Computed values

crystal; case; theory; remark; result
reduced-density amorphous InGaZnO4 (ρ = 4.75 g cm⁻³); "O atom (bonded to 3 In and 1 Ga; 3.82 Å from the defect) at interstitial H (charge +1; as a hydroxyl; nearest metals Ga at 2.4 Å, Zn at 2.6 Å, In at 2.7 Å, Ga at 3.2 Å and Zn at 3.3 Å)"; HSE06 on r²SCAN geometries; "such values missed their lab check; a learned potential made the glass; includes a lasting rearrangement of the glass"; ¹⁷O quadrupolar coupling constant C_Q -3.71 MHz
amorphous In-Ga-Zn-O (In:Ga:Zn = 1:4:1); "O atom (bonded to 2 Ga and 1 Zn; 3.91 Å from the defect) at interstitial H (charge +1; as a hydroxyl; nearest metals Ga at 2.4 Å, Ga at 2.4 Å, Ga at 2.7 Å, In at 3.1 Å and Ga at 3.1 Å)"; r2SCAN; "such values missed their lab check; a learned potential made the glass"; "¹⁷O quadrupolar coupling constant C_Q -4.85 MHz; EFG tensor asymmetry 0.68"
amorphous In-Ga-Zn-O (In:Ga:Zn = 1:2:1); "O atom (bonded to 3 Ga and 1 Zn; 3.58 Å from the defect) at interstitial H (charge +1; as a hydroxyl; nearest metals Ga at 2.3 Å, In at 2.6 Å, Ga at 2.8 Å, Ga at 2.8 Å and Ga at 2.9 Å)"; r2SCAN; "such values missed their lab check; a learned potential made the glass"; "¹⁷O quadrupolar coupling constant C_Q 3.11 MHz; EFG tensor asymmetry 0.74"
amorphous In-Ga-Zn oxide (In:Ga:Zn = 2:3:1); "O atom (bonded to 3 Ga; 2.48 Å from the defect) at an O vacancy holding two H (charge 0; as two H on metals; the missing O was bonded to 1 In and 2 Ga; nearest metals In at 1.9 Å, Ga at 2.0 Å, Ga at 2.5 Å, Ga at 3.2 Å and Ga at 3.6 Å)"; r2SCAN; "such values missed their lab check; a learned potential made the glass; includes a lasting rearrangement of the glass"; "¹⁷O quadrupolar coupling constant C_Q 3.48 MHz; EFG tensor asymmetry 0.76"
amorphous In-Ga-Zn-O (In:Ga:Zn = 1:3:6); "O atom (bonded to 3 Zn; 3.17 Å from the defect) at interstitial H (charge +1; as a hydroxyl; nearest metals Ga at 2.5 Å, Zn at 2.6 Å, In at 3.0 Å, Zn at 3.0 Å and Zn at 3.1 Å)"; HSE06 on r²SCAN geometries; "such values missed their lab check; a learned potential made the glass; the sign means little, as η is near 1"; ¹⁷O quadrupolar coupling constant C_Q 2.08 MHz
amorphous In-Ga-Zn oxide (In:Ga:Zn = 3:2:1); "O atom (bonded to 3 In and 1 Ga; 2.95 Å from the defect) at an O vacancy holding one H (charge -1; as H on metal; the missing O was bonded to 2 In and 1 Ga; nearest metals Ga at 1.7 Å, In at 1.8 Å, In at 2.2 Å, Ga at 3.1 Å and Ga at 3.4 Å)"; LAK on r²SCAN geometries; "such values missed their lab check; a learned potential made the glass; it may ionize in a larger cell; metals trap two of the electrons, and in HSE06 such forms are almost never as stable as charge +1"; ¹⁷O quadrupolar coupling constant C_Q 3.22 MHz
amorphous In2O3; "O atom (bonded to 4 In; 2.98 Å from the defect) at an O vacancy (charge +2; the missing O was bonded to 4 In; nearest metals In at 2.3 Å, In at 2.5 Å, In at 2.5 Å, In at 2.7 Å and In at 3.7 Å)"; HSE06 on r²SCAN geometries; "such values missed their lab check; a learned potential made the glass"; ¹⁷O quadrupolar coupling constant C_Q 1.99 MHz
amorphous In-Zn-O with In:Zn = 5:1; "O atom (bonded to 3 In and 1 Zn; to 3 In without the defect; 3.03 Å from the defect) at an O vacancy holding one H (charge +1; as H on metal; the missing O was bonded to 4 In; nearest metals In at 2.0 Å, In at 2.4 Å, In at 2.5 Å, In at 2.7 Å and Zn at 3.1 Å)"; r2SCAN; "such values missed their lab check; a learned potential made the glass"; "¹⁷O quadrupolar coupling constant C_Q -2.86 MHz; EFG tensor asymmetry 0.12"